Simulation summary

polar Pca2₁ ZrO2 with cation-site fractions of 12.5% Y and 12.5% Nb, no applied stress, one SQS realization with cell contents Zr24Y4Nb4O64
functional: DFT-PBEsol
remark: not checked against measurements
bulk modulus K (VRH): 187 GPa
Hill shear modulus, G_H: 95 GPa

m-HfO2 (P21/c), at its own relaxed lattice constants
functional: r2SCAN+rVV10
remark: not checked against measurements
bulk modulus K (VRH): 192 GPa
Hill shear modulus, G_H: 105 GPa

ZrO2 (polar orthorhombic Pca2₁) doped with Cr on 6.25% of the cation sublattice and charge-balanced by vacancies on 1.56% of O sites, no applied stress, one SQS realization with cell contents Zr30Cr2O63
functional: DFT-PBEsol
remark: not checked against measurements
bulk modulus K (VRH): 196 GPa
Hill shear modulus, G_H: 94 GPa

monoclinic (P21/c) Hf0.5Zr0.5O2 with Si on 18.8% of the cation sites, stress-free, one quasi-random Hf13Zr13Si6O64 cell
functional: r2SCAN+rVV10
remark: not checked against measurements; the monoclinic phase is strongly distorted
bulk modulus K (VRH): 185 GPa
Hill shear modulus, G_H: 75 GPa

monoclinic (P21/c) HfO2 with Y on 3.12% of the cation sites, Sc on 3.12% of the cation sites and compensating vacancies on 1.56% of the O sites, stress-free, one quasi-random Hf30YScO63 cell
functional: r2SCAN+rVV10
remark: not checked against measurements
bulk modulus K (VRH): 189 GPa
Hill shear modulus, G_H: 101 GPa

Ce-doped o-HfO2 (Pca2₁) at 12.5% of the cation sites, with the dopants layered in successive adjacent cation planes perpendicular to a, relaxed lattice, Hf28Ce4O64 simulation cell
functional: r2SCAN+rVV10
remark: not checked against measurements
bulk modulus K (VRH): 214 GPa
Hill shear modulus, G_H: 110 GPa

polar orthorhombic (Pca2_1) ZrO2, La on 6.25% of cation sites, compensating O vacancies on 1.56% of O sites, uncompensated O vacancies on 1.56% of O sites, no applied stress, one SQS realization with cell contents Zr30La2O62
functional: r2SCAN+rVV10
remark: not checked against measurements; the gap is narrow, which makes responses unsure
bulk modulus K (VRH): 193 GPa
Hill shear modulus, G_H: 97 GPa

Hf0.5Zr0.5O2 (polar orthorhombic Pca2₁) doped with Pb on 9.38% of the cation sublattice and charge-balanced by vacancies on 4.69% of O sites, no applied stress, one SQS realization with cell contents Zr15Hf14Pb3O61
functional: DFT (LDA)
remark: not checked against measurements
bulk modulus K (VRH): 176 GPa
Hill shear modulus, G_H: 89 GPa

tetragonal (P42/nmc) Hf0.25Zr0.75O2 with uncompensated O vacancies on 4.69% of the O sites, no applied stress, one SQS realization with cell contents Zr24Hf8O61
functional: r2SCAN+rVV10
remark: not checked against measurements
bulk modulus K (VRH): 196 GPa
Hill shear modulus, G_H: 72 GPa

monoclinic Hf0.5Zr0.5O2 (P21/c) with Al on 6.25% of its metal sites, 1.56% of its O sites vacant as charge compensation and an extra 1.56% vacant without it, no applied stress, one SQS realization with cell contents Hf15Zr15Al2O62
functional: r2SCAN+rVV10
remark: not checked against measurements
bulk modulus K (VRH): 168 GPa
Hill shear modulus, G_H: 89 GPa

polar orthorhombic HfO2 (space group 29) with a cation-site Sn fraction of 3.12%, no applied stress, one SQS realization with cell contents Hf31SnO64
functional: DFT-PBEsol
remark: not checked against measurements
bulk modulus K (VRH): 216 GPa
Hill shear modulus, G_H: 112 GPa

lanthanum- and gadolinium-doped Pca2_1 HfO2 with the two dopants on 6.25% and 6.25% of the cation sites respectively and 3.12% of the O sites vacant for charge compensation, no applied stress, one SQS realization with cell contents Hf28La2Gd2O62
functional: DFT-PBEsol
remark: not checked against measurements
bulk modulus K (VRH): 207 GPa
Hill shear modulus, G_H: 84 GPa

polar orthorhombic (Pca2_1) Hf0.5Zr0.5O2, Y on 6.25% of cation sites, compensating O vacancies on 1.56% of O sites, uncompensated O vacancies on 3.12% of O sites, no applied stress, one SQS realization with cell contents Hf15Zr15Y2O61
functional: DFT-r2SCAN
remark: not checked against measurements
bulk modulus K (VRH): 200 GPa
Hill shear modulus, G_H: 97 GPa

polar orthorhombic (Pca21) Hf0.5Zr0.5O2 with Er on 12.5% of the cation sites and compensating vacancies on 3.12% of the O sites, stress-free, one quasi-random Hf14Zr14Er4O62 cell
functional: DFT-HSE06
remark: not checked against measurements
bulk modulus K (VRH): 201 GPa
Hill shear modulus, G_H: 90 GPa

polar orthorhombic ZrO2 (space group 29) with a cation-site Sn fraction of 25%, no applied stress, one SQS realization with cell contents Zr24Sn8O64
functional: DFT-PBEsol
remark: not checked against measurements; uncertain, as one strain is very soft
bulk modulus K (VRH): 116 GPa
Hill shear modulus, G_H: 82 GPa

polar orthorhombic (Pca21) ZrO2 with Te on 6.25% of the cation sites, stress-free, one quasi-random Zr30Te2O64 cell
functional: DFT (LDA)
remark: not checked against measurements
bulk modulus K (VRH): 218 GPa
Hill shear modulus, G_H: 106 GPa

polar orthorhombic (Pca2_1) HfO2, Al on 6.25% of cation sites, compensating O vacancies on 1.56% of O sites, uncompensated O vacancies on 1.56% of O sites, no applied stress, one SQS realization with cell contents Hf30Al2O62
functional: DFT-r2SCAN
remark: not checked against measurements
bulk modulus K (VRH): 196 GPa
Hill shear modulus, G_H: 95 GPa

polar orthorhombic (Pca21) HfO2 with V on 6.25% of the cation sites and N on 3.12% of the anion sites, stress-free, one quasi-random Hf30V2O62N2 cell
functional: DFT-HSE06
remark: not checked against measurements
bulk modulus K (VRH): 189 GPa
Hill shear modulus, G_H: 105 GPa

polar orthorhombic (Pca21) Hf0.5Zr0.5O2 with Se on 3.12% of the anion sites, no applied stress, one SQS realization with cell contents Hf16Zr16O62Se2
functional: r2SCAN+rVV10
remark: not checked against measurements
bulk modulus K (VRH): 206 GPa
Hill shear modulus, G_H: 96 GPa

polar Pca2₁ HfO2 with cation-site fractions of 3.12% Y and 3.12% Nb, no applied stress, one SQS realization with cell contents Hf30YNbO64
functional: DFT (LDA)
remark: not checked against measurements
bulk modulus K (VRH): 235 GPa
Hill shear modulus, G_H: 118 GPa

monoclinic (P21/c) ZrO2 with In on 3.12% of the cation sites and Nb on 3.12% of the cation sites, stress-free, one quasi-random Zr30InNbO64 cell
functional: r2SCAN+rVV10
remark: not checked against measurements
bulk modulus K (VRH): 166 GPa
Hill shear modulus, G_H: 92 GPa

lanthanum- and gallium-doped Pca2_1 Hf0.5Zr0.5O2 with the two dopants on 3.12% and 3.12% of the cation sites respectively and 1.56% of the O sites vacant for charge compensation, no applied stress, one SQS realization with cell contents Hf15Zr15LaGaO63
functional: DFT (LDA)
remark: not checked against measurements
bulk modulus K (VRH): 203 GPa
Hill shear modulus, G_H: 105 GPa

polar orthorhombic (Pca21) Hf0.75Zr0.25O2 with La on 12.5% of the cation sites and compensating vacancies on 3.12% of the O sites, stress-free, one quasi-random Hf21Zr7La4O62 cell
functional: DFT-HSE06
remark: not checked against measurements; the polar phase is strongly distorted; uncertain, as one strain is very soft
bulk modulus K (VRH): 190 GPa
Hill shear modulus, G_H: 85 GPa

monoclinic (P21/c) ZrO2 with Cr on 12.5% of the cation sites and compensating vacancies on 3.12% of the O sites, stress-free, one quasi-random Zr28Cr4O62 cell
functional: r2SCAN+rVV10
remark: not checked against measurements
bulk modulus K (VRH): 160 GPa
Hill shear modulus, G_H: 90 GPa